tavorite LiFe(SO4)F (P-1), at 300 K / r²SCAN+U / median MFP of heat-carrying phonons 11 nm / median heat-carrier lifetime 3.6 ps
β-vanadium(IV) oxide sulfate, at 600 K / r²SCAN+U / median MFP of heat-carrying phonons 3.9 nm / median heat-carrier speed 3.2 km s⁻¹ / median heat-carrier lifetime 1.3 ps
La<sub>3</sub>Al<sub>5</sub>S<sub>12</sub> (Ia-3d, No. 230), at 300 K / r²SCAN / median MFP of heat-carrying phonons 190 nm / median heat-carrier speed 3.0 km s⁻¹ / median heat-carrier lifetime 37 ps
MgCN2 (P63/mmc), at 300 K / r²SCAN / median MFP of heat-carrying phonons 26 nm / median heat-carrier lifetime 4.6 ps
Na2ZnB6O11 (C2/c), at 300 kelvin / r²SCAN / median MFP of heat-carrying phonons 1.6 nm / median heat-carrier speed 1.9 km s⁻¹ / median heat-carrier lifetime 0.98 ps
gillespite-type CaCrSi<sub>4</sub>O<sub>10</sub>, at 300 K / r²SCAN+U / median MFP of heat-carrying phonons 3.4 nm / median heat-carrier lifetime 1.5 ps
Ba2LaRuO6 (R-3), at 300 kelvin / r²SCAN / median MFP of heat-carrying phonons 1.9 nm / median heat-carrier speed 1.9 km s⁻¹ / median heat-carrier lifetime 1.1 ps
AgP2O6 (Cmcm), at 300 K / r²SCAN / median MFP of heat-carrying phonons 7.6 nm / median heat-carrier speed 3.0 km s⁻¹ / median heat-carrier lifetime 2.3 ps
SrCu3Sn4O12 (Im-3), at 600 K / r²SCAN / median MFP of heat-carrying phonons 39 nm / median heat-carrier lifetime 8.2 ps
calcite CaCO3 (R-3c), at 300 K / r²SCAN / median MFP of heat-carrying phonons 5.3 nm / median heat-carrier speed 3.2 km s⁻¹ / median heat-carrier lifetime 1.8 ps
Ga<sub>2</sub>Al<sub>2</sub>As<sub>2</sub>O<sub>9</sub> (Pbam, No. 55), at 300 K / r²SCAN / median MFP of heat-carrying phonons 100 nm / median heat-carrier lifetime 25 ps
CaVP4O12 (C2/c), at 300 K / r²SCAN+U / median MFP of heat-carrying phonons 13 nm / median heat-carrier speed 2.4 km s⁻¹ / median heat-carrier lifetime 4.8 ps
calcium thiocyanate (C2/c, No. 15), at 300 K / r²SCAN / median MFP of heat-carrying phonons 8.0 nm
Pb<sub>2</sub>(BO<sub>3</sub>)F (P6<sub>3</sub>/m, No. 176), at 300 K / r²SCAN / median MFP of heat-carrying phonons 13 nm
Nd<sub>2</sub>Cu(SO<sub>4</sub>)<sub>2</sub>(TeO<sub>3</sub>)<sub>2</sub> (P-1, No. 2), at 600 K / r²SCAN / median MFP of heat-carrying phonons 9.0 nm / median heat-carrier lifetime 3.6 ps
SnSbO<sub>4</sub> (Cmmm, No. 65), at 300 K / r²SCAN / median MFP of heat-carrying phonons 14 nm / median heat-carrier lifetime 4.4 ps